Al1 Ni14 Ti1 (space group #123) by r2SCAN -> m(Ti) -0.22 Bohr magnetons, m(Al) -0.03 Bohr magnetons
Sr3LaMn4O12 (space group P-42m) by r2SCAN+U -> m(Mn) 2.87 Bohr magnetons
Bi2 K3 Te6 Ti1 (space group #12) by r2SCAN+rVV10 -> m(Ti) 0.94 Bohr magnetons
Co3 Cu1 K1 O8 (space group #12) by r2SCAN+U -> m(Cu) -0.94 Bohr magnetons
Ce1 H2 Pb1 Rh1 (space group #194) by r2SCAN -> m(Ce) 0.98 Bohr magnetons
Eu1 Li2 O4 Si1 (space group #152) by r2SCAN -> m(Eu) 6.77 Bohr magnetons
Mn1 V15 (space group #65) by r2SCAN -> m(Mn) -1.83 Bohr magnetons
GdIrI6 (space group C2) by r2SCAN+rVV10 -> m(Gd) 7.00 Bohr magnetons
Au1 Pd3 (space group #139) by r2SCAN -> m(Au) 0.04 Bohr magnetons
Fe3 Ga4 Zr2 (space group #69) by r2SCAN -> m(Zr) -0.43 Bohr magnetons, m(Ga) -0.04 Bohr magnetons
Fe1 O12 Pu3 Tl2 (space group #12) by r2SCAN -> m(Fe) 3.69 Bohr magnetons
Cl6 Np1 Sc1 (space group #12) by r2SCAN+rVV10 -> m(Np) 3.67 Bohr magnetons